Simulation summary

When V(O)–V(O) in ferroelectric orthorhombic HfO2 (charge -1, spin 1/2, on the O site with 4 Hf at a mean 2.18 Å and the O site with 4 Hf at a mean 2.18 Å, about C1 symmetry, nucleus: O with 3 Hf at 2.02 to 2.16 Å, 3.59 Å from the atom with the most spin) is calculated with DFT-HSE06 (remark: this charge is never the stable one; the electron may be partly the host's own), the Fermi contact hyperfine coupling a_iso of ¹⁷O is -12.3 MHz, the A_dip(¹⁷O) (A∥ = A_iso + 2A_dip) is -2.97 MHz, the quadrupolar coupling constant χ of oxygen-17 is 1.92 MHz, the asymmetry parameter of the electric-field-gradient (EFG) tensor is 0.46, the net unpaired spin inside the atomic Voronoi polyhedron is 0.042 electrons and the site-projected net spin of s character (PAW sphere) is 0.001 electrons. We ran DFT-HSE06 on the Σ3 (10-10) twin boundary in corundum Al2O3 (remark: not checked against measurements) and found that its separation energy is 4.25 J m-2. When S on Si's site in diamond cubic Si [Fd-3m] (charge +1, spin 1/2, about C3v symmetry, nucleus: Si with 4 Si at 2.36 to 2.37 Å, 8.06 Å from the atom with the most spin, mean of 3 alike) is calculated with PBEsol on HSE06 geometries, the net unpaired spin inside the atomic Voronoi polyhedron is 0.005 electrons. When dissociative ionization of gas-phase ZrBr2 by electron impact to give ZrBr⁺ + Br + 2e⁻ is calculated with PBE0-D3(BJ)//ωB97X-D3(BJ) (remark: not checked against measurements), the thermochemical onset at 0 K is 11.19 eV. We ran DFT-r2SCAN on the point defect Be(Si) in zincblende SiC and found that its Bader charge of the Be atom in charge state -1 is 1.67 e and its Bader charge of the Be atom in charge state -2 is 1.67 e. We ran HSE06 on r2SCAN geometries on a Ga atom (neighbours O at 1.86, 1.88 and 1.89 Å; H at 1.56 Å; nearest metal Ga at 3.05 Å; 1.56 Å from the defect) at an O vacancy holding two H (charge +1; as one H on metal and a hydroxyl; the missing O was bonded to 1 In and 2 Ga; nearest metals Ga at 2.0 Å, Ga at 2.2 Å, In at 2.3 Å, Zn at 2.9 Å and Zn at 3.0 Å) in InGaZnO4 with an amorphous structure (remark: not checked against measurements; a learned potential made the glass; it may ionize in a larger cell; this method's Ga and In couplings were 30 to 70% too small in two measured radicals; the isotropic part lacks core polarization; this form is never the stable one in HSE06) and found that its Ga-69 isotropic HFCC is 168 MHz, its principal value of A(⁶⁹Ga) with the smallest magnitude is 161 MHz, its ⁶⁹Ga hyperfine tensor eigenvalue of second-largest magnitude is 161 MHz and its ⁶⁹Ga hyperfine coupling Azz (largest-magnitude principal value) is 181 MHz. When an added Cu atom in borophosphosilicate glass, 3 B + 2 P per 14 Si (-1 charge state, Fermi level at the middle of the gap, averaged over supercells using the most stable site in each) is calculated with r2SCAN+rVV10 on r2SCAN geometries (remark: not checked against measurements; the glass is a bond-switching model), the E_sol vs. bulk Cu is 3.06 eV and the incorporation energy relative to an isolated Cu atom is -1.08 eV. We ran DD-r2SCAN on interstitial Ir in β-Si3N4 [P63/m] (net spin 0 μB at charge -1 and 1 μB at charge -2) (remark: one charge is never the lowest (negative U); the carrier changes its orbital on the way; such barriers missed their lab check, and real ones can be far lower) and found that its Marcus barrier for conduction-band electron capture by the -1 charge state is 0.01 eV and its Marcus-theory energy barrier to hole capture, initial charge -2 is 2.49 eV.